Computed values

Mg2Rh3Zn (Cmmm) by r2SCAN → 450 nm reflectance 50 %, 550 nm reflectance 50 %, 633 nm reflectance 53 %, 650 nm reflectance 55 %
ScZrSi (P4/nmm) by r2SCAN → 450 nm reflectance 52 %, 550 nm reflectance 54 %, 633 nm reflectance 49 %, 650 nm reflectance 49 %